crystal  space group  system  functional  remark  result
cubic Y2O3  Ia-3  N on O's site, charge +2, spin 1/2, about C1 symmetry, nucleus: O with 1 N at 1.38 Å and 3 Y at 2.27 to 2.57 Å, 1.38 Å from the atom with the most spin  r²SCAN on HSE06 geometries  in a test radical the isotropic part was over 25% off the all-electron value  isotropic ¹⁷O hyperfine coupling a -40.0 MHz; axial ¹⁷O hyperfine coupling b (A∥ = a + 2b) -41.4 MHz
Ga2O3 with an amorphous structure  -  Ga atom (neighbours O at 1.86, 1.87, 1.97 and 2.01 Å; H at 1.69 Å; nearest metal Ga at 2.94 Å; 1.69 Å from the defect) at an O vacancy holding one H (charge 0; as H on metal; the missing O was bonded to 3 Ga; nearest metals Ga at 1.6 Å, Ga at 2.0 Å, Ga at 2.1 Å, Ga at 3.3 Å and Ga at 3.4 Å)  LAK on r²SCAN geometries  not checked against measurements; a learned potential made the glass; the isotropic part lacks core polarization; this form is never the stable one in HSE06  isotropic ⁶⁹Ga hyperfine coupling 747 MHz; principal ⁶⁹Ga hyperfine value (smallest in size) 716 MHz; principal ⁶⁹Ga hyperfine value (middle in size) 718 MHz; principal ⁶⁹Ga hyperfine value (largest in size) 807 MHz
Hg11K3  Immm, orthorhombic  r²SCAN geometry, a < b < c setting  PBEsol + Boltzmann transport with a constant mean free path  the same calculation in r2SCAN missed its lab check; the mean Hall coefficient's sign depends on the scattering that is assumed  ordinary weak-field Hall coefficient at 295 K (negative if electron-like) (field along a) -6.79 ×10⁻¹⁰ m³/C; ordinary weak-field Hall coefficient at 295 K (negative if electron-like) (field along b) 5.45 ×10⁻¹⁰ m³/C; ordinary weak-field Hall coefficient at 295 K (negative if electron-like) (field along c) 2.42 ×10⁻¹⁰ m³/C; ordinary weak-field Hall coefficient at 295 K (negative if electron-like) (averaged over directions) 0.361 ×10⁻¹⁰ m³/C
H-transfer step from adsorbed BHBr2 to the Mo(321) surface, BHBr2* → BBr2* + H*  -  -  optB88-vdW//rev-vdW-DF2  not checked against measurements  reaction energy (each species adsorbed separately) 0.13 eV
Si2N2O  Cmc21  N on O's site next to a vacancy of O, charge +2, spin 1/2, about Cs symmetry, nucleus: Si with 1 O at 1.62 Å and 3 N at 1.71 to 1.73 Å, 3.88 Å from the atom with the most spin, mean of 2 alike  PBEsol on HSE06 geometries  -  net spin on the atom (in its Voronoi cell) 0.001 electrons
ScBr/Al3Sc(111) adsorption system (Al/Sc-terminated, 13.8 Al/nm² preadsorbed)  -  in-plane cell area 1.16 nm²  rev-vdW-DF2  this method missed its lab check on clean surfaces  formation energy (against Sc(s), HBr(g) and H2(g)) -1.93 eV; change in adsorption energy from the clean surface (positive if weaker) 0.43 eV
amorphous Al2O3 film surface with an areal OH density of 7.2/nm²  -  H2 adsorbed on a full inhibitor layer of benzenethiol (bound by PhSH + OH* → C6H5S* + H2O; 2.7 per nm²), 1.11 nm² slab cell, gas phase at 10 Pa  transition-state theory on HSE06-D3(BJ)//r²SCAN+rVV10  r2SCAN+rVV10 missed its lab check on layers' densities and losses; includes a surface proton's move; one patch of a glass that a learned potential made; the reference surface relaxed to a lower form; the slab has a lower form  log10 of the equilibrium fractional coverage by the intact molecule, ignoring reactions (250 °C) -9.1
amorphous In-Ga oxide (In:Ga = 1:1)  -  Ga atom (bonded to 4 O at 1.82 to 1.90 Å) (the lower in coupling of 2 such), defect-free, quenched sample 4  r²SCAN with semicore states  such values missed their lab check; a learned potential made the glass  quadrupole coupling C_Q of ⁷¹Ga -19.1 MHz
GeAsSe  Pnna, orthorhombic  C-on-Se substitution (CSe)  r²SCAN+rVV10  this charge state isn't settled  distance from the C atom to its nearest neighbour, Ge (charge -2) 1.91 Å; displacement of the C atom from the lattice site (charge -2) 0.95 Å
4H-Ag  P63/mmc  r2SCAN structure  hybrid DFT (HSE06)  -  product ρλ of resistivity and mean free path (constant mean free path, along a) 8.52 ×10⁻¹⁶ Ω m²; product ρλ of resistivity and mean free path (constant mean free path, along c) 8.89 ×10⁻¹⁶ Ω m²; product ρλ of resistivity and mean free path (constant mean free path, from the conductivity's mean over directions) 8.64 ×10⁻¹⁶ Ω m²
amorphous mixed oxide of indium, gallium and zinc in the atomic proportions 2:1:1  -  In atom (bonded to 6 O at 2.07 to 2.32 Å), pristine structure from quench run 3  DFT (r2SCAN)  such values missed their lab check, which had only other elements; a learned potential made the glass  quadrupole coupling C_Q of ¹¹⁵In -212 MHz; field-gradient asymmetry η 0.21
LaRu2Al2B  P4/mmm  r2SCAN structure  LAK + Boltzmann transport with a constant mean free path  not checked against measurements  transverse orbital magnetoresistance Δρ/ρ (averaged over three axes, with field times mean free path at 100 T nm) 1.5 %; transverse orbital magnetoresistance Δρ/ρ (averaged over three axes, with field times mean free path at 1000 T nm) 56 %; longitudinal orbital magnetoresistance Δρ/ρ (averaged over three axes, with field times mean free path at 100 T nm) 0.47 %; longitudinal orbital magnetoresistance Δρ/ρ (averaged over three axes, with field times mean free path at 1000 T nm) 13 %